When gaseous RhCp(CO)(thf) (name: carbonyl(cyclopentadienyl)(tetrahydrofuran)rhodium) is calculated with ωB97X-D3(BJ), the shortest Rh-C distance (center to ligand) is 1.826 Å, the longest Rh-C distance (center to ligand) is 2.312 Å, the Rh-O distance (center to ligand) is 2.157 Å, the C-Rh-Cp angle is 137 degrees, the C-Rh-O angle is 94 degrees and the Cp-Rh-O angle is 130 degrees.